Computed values

Formula  Symmetry  Case  Functional  Remark  Result
Ag2CrGaF8 (silver chromium gallium fluoride)  #65  neutral F-site vacancy (VF) (next to 1 Cr), 24-atom cell  DFT (r2SCAN)  -  net spin moment of the cell 7 μB; largest spin moment on one atom 3.157 μB
NaCl (sodium chloride)  -  neutral interstitial Cl (Cl_{i}), 32-atom cell  LAK  -  net spin moment of the cell 1 μB; largest spin moment on one atom 0.388 μB
SrY2O4 (strontium yttrium oxide)  #141  Na replacing Sr (NaSr), 1 in 4  AM05  -  net spin moment of the cell 0.987 μB; largest spin moment on one atom 0.100 μB
CaH12O6Cl2  P321  neutral H interstitial, 42-atom cell  optB86b-vdW  doubtful: the cell's symmetry or starting geometry may have kept it from a lower structure  net spin moment of the cell 0.324 μB; largest spin moment on one atom 0.007 μB
B2 Cu1 O6 Sn1  #2  neutral B-site vacancy (VB), 30-atom cell  DFT (r2SCAN)  -  net spin moment of the cell 2 μB; largest spin moment on one atom 0.924 μB
Mg2InCr3S8 (magnesium indium chromium sulfide)  #166  Ni replacing Cr (NiCr), 1 in 6  DFT (r2SCAN)  not the ground state  net spin moment of the cell 16 μB; largest spin moment on one atom 2.924 μB
Ge1 Hf2 O8 Ti1  #47  neutral Hf-site vacancy (VHf) (site 1 of 2), 36-atom cell  DFT (r2SCAN)  doubtful  net spin moment of the cell 4 μB; largest spin moment on one atom 0.616 μB
As1 Cr1 Se1  #29  neutral interstitial As (As_{i}), 24-atom cell  TASK  -  net spin moment of the cell 25 μB; largest spin moment on one atom 3.576 μB
GaS (gallium sulfide)  #166  Ru replacing S (RuS), 1 in 14  rVV10  doubtful: the cell isn't fully relaxed  net spin moment of the cell 2 μB; largest spin moment on one atom 1.411 μB
ScAl5N6 (scandium aluminum nitride)  #156  Ge replacing Al (GeAl) (site 1 of 5), 1 in 20  r²SCAN+D3(BJ)  -  net spin moment of the cell 1 μB; largest spin moment on one atom 0.083 μB
pyrochlore-type La2Zr2O7  -  H replacing O (HO) (next to 4 La), 1 in 28  DFT (r2SCAN)  -  net spin moment of the cell 1 μB; largest spin moment on one atom 0.066 μB
In1 Si1 Te3  #162  Re replacing Si (ReSi), 16.7% Re  TASK  -  net spin moment of the cell 1 μB; largest spin moment on one atom 0.782 μB
BeZnI4  I222  In substituting for Zn, 1 in 8  EV93  -  net spin moment of the cell 1.086 μB; largest spin moment on one atom 0.313 μB
anti-B-sesquioxide-type Mg3N2  -  neutral N-site vacancy (VN) (site 2 of 3), 45-atom cell  DFT (r2SCAN)  -  net spin moment of the cell 1 μB; largest spin moment on one atom 0.069 μB
D03-ordered Fe3Al  -  Au replacing Fe (AuFe) (next to 8 Fe), 1 in 24  BEEF-vdW  doubtful  net spin moment of the cell 48.21 μB
CsScCdBr6  P312  Se substituting for Br, 1 in 18  vdW-DF2  -  net spin moment of the cell 1 μB; largest spin moment on one atom 0.478 μB